compound & symmetry & case & observed & functional & theoretical band-gap energy [eV] \\
\hline
Co6 Ni1 Pd1 & Pm & biaxial ε∥ = -4.5%, (001) plane & - & GGA-PBE & 0.0 \\
Mo2 Re1 S8 W1 & - & nanosheet, ε_biax = -1.2% in plane & - & GFN1-xTB (tight binding) & 0.0 \\
SrLaZnTaO6 & F-43m & - & - & HSE06@PBE & 5.4 \\
Fe1 Sb1 & Cmcm & biaxial ε∥ = -1.6%, (001) plane & - & GGA-PBEsol & 0.0 \\
wurtzite AlSb & - & biaxial ε∥ = +0.75%, (0001) plane & unstrained AlSb (phase not stated): band gap 1.6 eV (indirect, conduction minimum near X) & PBE+D3(BJ) & 0.9 \\
Bi1 Br6 Cs2 Li1 & P4/mmm & - & - & revPBE+D3(BJ) & 0.4 \\
MgAg5Cd4 & P4/mmm & -2% biaxial strain in the (110) plane & - & r²SCAN & 0.0 \\
Cd1 O1 & - & nanosheet, ε_biax = +1.2% in plane & - & HSE & 0.9 \\